| formula | symmetry | method | result |
|---|---|---|---|
| Rb2CeUN4 | P2/m | r2SCAN | E_f -1.1 eV/atom |
| Mg8CuAu2 | C2/m | r2SCAN | R(450 nm) 73 %; R(550 nm) 81 %; R(633 nm) 81 %; R(650 nm) 80 % |
| HgInF | P4/nmm | r2SCAN | daylight transmittance of a 10 nm film 26 %; hyperbolic window width 0.36 eV; ⟨ε_2^inter⟩ (800–2500 nm) 0.48 |
| orthorhombic SrPd3Ge | Imma, No. 74 | r2SCAN | electric field gradient V_zz at Sr 1.30 ×10²¹ V/m²; electric field gradient asymmetry η at the strontium nucleus 0.16; magnitude of the Sr quadrupole coupling constant 9.58 MHz; frequency of the uppermost Sr NQR line 1.59 MHz; electric field gradient V_zz at Ge -12.1 ×10²¹ V/m²; electric field gradient asymmetry η at the germanium nucleus 0.06 |